Simulation summary

Calculations on Ba2CuO2F2 (I4/mmm, No. 139) with DFT (LDA) yield a V/N of 15.2 A^3/atom.

With DFT-PBEsol, we obtain for Al3PSb2 (Pmm2, No. 25) a V/N of 25.9 A^3/atom.

Calculations on MgZn2O3 (I-4m2, No. 119) (under biaxial strain of +2% in the (001) plane) with DFT (LDA) yield an energy difference ΔE with respect to the unstrained lattice of 2.224 meV atom⁻¹ and a direction-averaged in-plane stress σ_ip (positive for tension) of 1.522 GPa.

With DFT (LDA), we obtain for AlIn2BNP3 (Cm) (remark: doubtful: it includes the strain energy of another functional's geometry) a formation energy referenced to the Cm phases of Al3BNP3 and In3BNP3 of -45.87 meV atom⁻¹.

Calculations on BaIrNiAu (R3m, No. 160) with MACE-MPA-0 (machine-learned potential) yield a modulus of rigidity (Hill average) of 26.65 GPa, an aggregate Young's modulus Y (VRH) of 70.88 GPa, an elastic tensor component C11 of 154.4 GPa, an elastic tensor component C12 of 59.18 GPa, an elastic tensor component C13 of 28.33 GPa and an elastic tensor component C33 of 105.3 GPa.

With AM05, we obtain for YGaV2O8 (I-4, No. 82) a V/N of 10.8 A^3/atom.

With DFT (LDA), we obtain for ilmenite-type ZnSnO3 a mean clamped-ion dielectric constant of 4.709, an isotropically averaged refractive index n(λ → ∞) of 2.170 and a n_e − n_o of -0.063.

In experiments on unstrained InGaZnO4 (R-3m), the band gap is 3.5 eV (single crystal). Calculations on InGaZnO4 (R3m, No. 160) (-3% biaxial strain in (0001), no Poisson relaxation) with hybrid DFT (HSE06) yield a calculated E_g (direct) of 3.193 eV.

Calculations on ordered Ga0.75Al0.25P (R3m, No. 160) (-1.6% strain applied along the [0001] axis) with DFT (LDA) yield a calculated E_g (direct) of 1.446 eV.

Calculations on WV (Pm-3m, No. 221) with DFT (LDA) yield a V/N of 13.8 A^3/atom.

With hybrid DFT (HSE06), we obtain for BaZnO2 (P3121, No. 152) (-2% strain applied along the [1-100] axis) an average strain perpendicular to the loading direction of 0.692 %.

With GAM, we obtain for Na2GeN2 (I4/mmm, No. 139) a V/N of 17.5 A^3/atom.

Calculations on Rb4HCl2Br (P2/m, No. 10) (fixed Cs4HCl2Br cell) with DFT (r2SCAN) yield a mean distance to the closest neighbouring atom of 3.474 Å and an average Rb-site bond length (6 nearest neighbors) of 3.501 Å.

Calculations on CuAl3As2Te2 (P-4m2, No. 115) with DFT (r2SCAN) yield a calculated E_g (direct) of 1.087 eV.

Calculations on Mg2TiCu (I4/mmm) (on the lattice of Mg2ZrCu) with hybrid DFT (HSE06) yield a DOS near E_F (about ±0.2 eV) of 0.415 states/eV per atom.

With hybrid DFT (HSE06), we obtain for FeSi2 (P4/mmm) (+2% uniaxial strain along [001]) a lowest optical-branch frequency at the BZ center (negative for an imaginary mode) of 229.1 cm^-1.

With r2SCAN+D4+SOC, we obtain for Ag2Sb2Se3S3 (Cm, No. 8) (remark: doubtful: it includes the strain energy of another functional's geometry) a ΔH_f of -0.09 eV atom⁻¹.

Calculations on Au4Ca4Bi3Sb (P-43m, No. 215) with vdW-DF-cx yield a DOS near E_F (about ±0.4 eV) of 0.116 states/eV per atom and a formation energy referenced to the F-43m phases of AuCaBi and AuCaSb of 1.619 meV atom⁻¹.

Calculations on CePdP (P63/mmc, No. 194) with HISS yield a DOS near E_F (about ±0.2 eV) of 0.184 states/eV per atom, a spin polarization near the Fermi level of 31.29 % and a maximum atom-resolved spin moment of 0.998 μ_B.

Calculations on TiNb2Sb (P42/mmc, No. 131) with BEEF-vdW yield a V/N of 18.3 A^3/atom.

With MGGAC, we obtain for KNaTeBr6 (P312, No. 149) (+1% strain along [11-20], no Poisson relaxation) a calculated E_g (direct) of 3.139 eV.

Calculations on TiMo7 (P4/mmm, No. 123) (-3% biaxial strain in (001), no Poisson relaxation) with PET-OMat-S (machine-learned potential) yield a lowest optical-branch frequency at the BZ center (negative for an imaginary mode) of 162.1 cm^-1.

Calculations on TaWMo3 (I4mm) with DFT-PBEsol yield a calculated VBM–CBM gap of 0.00 eV.

With DFT (r2SCAN), we obtain for SrAl2P2 (P63/mmc, No. 194) a hole effective mass (harmonic mean over directions) of 0.222 m_e, a modulus of rigidity (Hill average) of 49.49 GPa, an aggregate Young's modulus Y (VRH) of 120.0 GPa, an elastic tensor component C11 of 138.8 GPa and an elastic tensor component C12 of 36.71 GPa.

With PET-OMat-S (machine-learned potential), we obtain for Li2NaInCl6 (R3) a lowest optical-branch frequency at the BZ center (negative for an imaginary mode) of 76.46 cm^-1.

Calculations on Cd3Ir2Ag (P4/mmm, No. 123) with DFT (r2SCAN) (remark: without LO-TO splitting) yield a highest Γ-point phonon frequency of 180 cm^-1.

Calculations on ScIn2N3 (P-3m1, No. 164) (under biaxial strain of -1.5% in the (0001) plane) with PBEsol0 yield a calculated VBM–CBM gap of 2.93 eV.

With OFR2, we obtain for HfSiC2 (P3m1, No. 156) (-0.5% strain applied along the [0001] axis) a V/N of 13.1 A^3/atom.

With DFT (r2SCAN), we obtain for Rb2Li2SeTe (P4mm, No. 99) a CBM effective mass of 0.28 m_e.

With DFT (LDA), we obtain for La3ScS (Pm-3m, No. 221) a V/N of 32.1 A^3/atom.

With MN15, we obtain for InGa3Te3S (P3m1, No. 156) (under biaxial strain of -2% in the (0001) plane) a calculated E_g (direct) of 2.844 eV.

With DFT (r2SCAN), we obtain for Zr2MoAu (Fm-3m, No. 225) (+3% biaxial strain in (001), no Poisson relaxation) (remark: without LO-TO splitting) a highest Γ-point phonon frequency of 183 cm^-1.